Simulation summary

RhF6/purge/SiH3N(CH3)2/purge sequence for thermal RhSi ALD on MnP-structured RhSi(011) with Si termination (cell axes b < a < c), doses: 10 Pa for 2 s then 100 Pa for 10 s, with 5 s purges / a mean-field microkinetic model on r2SCAN+rVV10//rev-vdW-DF2 (worse than guessing on published processes) (remark: this model missed its lab check; some by-products' volatility is assumed; saturation is unsure, as dense layers rebuild the surface; self-limited growth, with solid SiC favoured; the amount may depend on the film's assumed reach) / net growth per cycle (GPC) of Rh at 100 °C: 11 atoms/nm² / net growth per cycle (GPC) of Si at 100 °C: 14 atoms/nm²
pseudomorphic Ni on bare TiN(111), ending in Ti / rev-vdW-DF2 (remark: the same calculation in r2SCAN+rVV10 missed its lab check on wetting; the slab's magnetism may be an artefact) / energy cost per film atom of growing monolayer 1 from strain-free bulk metal (negative when wetting is favoured): -0.27 eV / differential formation energy per atom of monolayer 2 (reference: unstrained bulk metal): 0.81 eV / differential formation energy per atom of monolayer 3 (reference: unstrained bulk metal): 0.40 eV / Δγ = (E_ML/sub − E_sub − N E_bulk)/A: -0.57 J/m2